Within r2SCAN, Ru2GdGe2 (#139) (remark: doubtful) is found to have a spin polarization around the Fermi energy of -4.65 %.

InGaN2 (Pmc21) (+1.5% uniaxial strain along [010], other dimensions held) was studied in PBEsol (remark: without LO-TO splitting), where its highest optical phonon frequency at Γ equals 634 cm^-1.